Crystal & System & Method & Remark & Quadrupole coupling C_Q of ¹⁷O [MHz] \\
\hline
amorphous InGaZnO$_{4}$ generated with a cooling rate of 270 K/ps & O atom (bonded to 2 In and 2 Zn; 3.71 Å from the defect) at interstitial H (charge -1; as a hydroxyl; nearest metals Ga at 2.4 Å, In at 2.5 Å, Zn at 2.6 Å, In at 2.7 Å and Zn at 2.7 Å) & HSE06 on r2SCAN geometries & such values missed their lab check; a learned potential made the glass; it may ionize in a larger cell; metals trap two of the electrons, and in HSE06 such forms are almost never as stable as charge +1; includes a lasting rearrangement of the glass & -3.22 \\